r2SCAN run on RbCd4Tl (space group Cmcm) finished: volume = 29.6 Å³ per atom
r2SCAN+rVV10 run on YMn6Ge2 (space group I4/mmm) finished: formation energy = -0.32 eV per atom